r²SCAN predicts that the (0001) surface of La7Pd3 (P63mc) (ending in 3 La over 3 La and 3 Pd) has a work function of 2.48 eV. r²SCAN predicts that the (0001) surface of Ta7Nb2 (P-3m1) (ending in Nb over Ta) has a work function of 3.72 eV. r²SCAN gives the (10-10) surface of UPdGa (P-62m) (ending in half a plane of UPdGa over Ga) a work function of 3.23 eV. r²SCAN predicts that the (101̄1) face of B₆C (R3̄m) (terminated by 2 B over 2 B and C) has a work function of 4.79 eV.